Simulation summary

[r²SCAN on HSE06 geometries] wurtzite GaN in P63mc, Cd_Ga–Sc_Ga center, charge 0, spin 1/2, about Cs symmetry, nucleus: Ga with 4 N at 1.94 to 1.95 Å, 4.37 Å from the atom with the most spin, mean of 2 alike: C_Q(⁶⁹Ga) = 2.48 MHz, integrated spin magnetization in the atom's Voronoi volume = 0.000 electrons